Simulation summary

We ran LDA on CS2 (Pnma) (at 2 GPa) and found that its volume is 19.5 Å³ per atom. We ran GGA-PBEsol on AlGeTe3 (P21/m) (in the InGeTe3 lattice) and found that its density of states within about 0.2 eV of the Fermi level is 0.397 states/eV per atom.